First-principles data

DFT (PBE) run on TiHfCN (space group #160) finished: DOS within ~0.2 eV of EF = 0.296 states/eV per atom, average Fermi velocity = 6.661 10⁵ m/s
DFT (r2SCAN) run on Nb3Sb (space group Pm-3n), +2% biaxial strain in the (111) plane finished: DOS within ~0.2 eV of EF = 0.540 states/eV per atom, strain energy = 12.11 meV atom⁻¹, mean in-plane stress (negative in compression) = 5.113 GPa